Calculations on a (110)-oriented tetragonal Co2 Fe1 Pt1 surface (space group P4mm) (3.7 Å film) with HSEsol (remark: doubtful: the cells may be in different spin or electronic states, so their differences needn't come from the stated change) yield a work function of 4.64 eV.

Calculations on a (100)-oriented tetragonal Ca1 Ge1 Pt1 Si2 surface (space group I4mm) (8.5 Å film) with r2SCAN yield a work function of 4.30 eV.

With r2SCAN, we obtain for the (001) surface of Ti8In (space group I4/mmm) (7.8 Å film) a work function of 3.89 eV.

With PBEsol, we obtain for a (0001)-oriented rhombohedral Co9 Nb2 Ta1 surface (space group R-3m) (12.3 Å film) a work function of 4.88 eV.

With r2SCAN, we obtain for a slab model of the (10-10) surface of iron diboride (about 10 Å thick, with Co for the outermost Fe) a work function of 4.73 eV.

With PBEsol, we obtain for the (010) surface of TaAu5 (space group Amm2) (4.2 Å film) a work function of 4.95 eV.

Measurements on the (001) surface of Ta (Im-3m) find a work function of 4.15 eV (single crystal, (001) face). With PBEsol, we obtain for a (001)-oriented body-centered cubic tantalum surface (4.9 Å film) a work function of 3.83 eV.

With r2SCAN, we obtain for a (110)-oriented Heusler MnPd2Sn surface (4.5 Å film) a work function of 4.27 eV.

With PBEsol, we obtain for a slab model of the (10-10) surface of Ca2 In1 Pd4 Sn1 (about 8 Å thick, with Eu for the outermost Ca) a work function of 3.44 eV.

Calculations on a (100)-oriented orthorhombic Al5 Ba1 Pd2 surface (space group Immm) (10.4 Å film) with HSEsol yield a work function of 3.89 eV.

With PBEsol, we obtain for the (101) surface of MgSc4Al5 (space group P4/mmm) (9.3 Å film) a work function of 3.65 eV.

Calculations on a (110)-oriented tetragonal Mo3 V5 surface (space group P4/mmm) (6.4 Å film) with PBEsol yield a work function of 4.83 eV.

With PBEsol, we obtain for the (10-11) surface of YMn6Ge6 (space group P6/mmm) (11.6 Å film) a work function of 4.58 eV.

Calculations on a (100)-oriented monoclinic Ag1 Mo1 Zr6 surface (space group C2/m) (4.7 Å film) with HSE06 yield a work function of 3.77 eV.

Calculations on a (010)-oriented orthorhombic In2 Sn2 Sr3 surface (space group Immm) (9.8 Å film) with PBEsol yield a work function of 3.25 eV.

With r2SCAN+SOC, we obtain for a (110)-oriented tetragonal La4 Sc1 surface (space group I4/mmm) (5.1 Å film) a work function of 2.75 eV.

With HSE06, we obtain for a (001) film of PdIn (about 10 Å thick, with Cd for the outermost In) a work function of 4.39 eV.

Calculations on a (010)-oriented monoclinic Mo1 Ta2 W4 surface (space group Cm) (4.5 Å film) with r2SCAN+SOC yield a work function of 4.63 eV.

With HISS+SOC, we obtain for a slab model of the (010) surface of Al2 Pt3 Zn1 Zr3 (about 12 Å thick ({10-10} on the underlying hexagonal axes), with Ni for the outermost Pt) a work function of 3.86 eV.

Calculations on a (001)-oriented tetragonal Mo1 W6 surface (space group I4/mmm) (11.0 Å film) with r2SCAN+SOC yield a work function of 4.11 eV.

With r2SCAN, we obtain for a slab model of the (110) surface of Ni1 V1 (about 9 Å thick ({100} on the underlying cubic axes), with Pd for the outermost Ni) a work function of 4.70 eV.

With HSE06, we obtain for a (001)-oriented monoclinic Au4 Cu2 Zn3 surface (space group C2/m) (11.8 Å film) a work function of 4.45 eV.

Calculations on a (0001)-oriented rhombohedral Au1 Ni3 Sb8 surface (space group R-3) (10.9 Å film) with PBEsol yield a work function of 4.44 eV.

Calculations on a (110)-oriented cubic In1 Nb1 Ti2 surface (space group Fm-3m) (11.6 Å film) with r2SCAN+rVV10 yield a work function of 4.50 eV.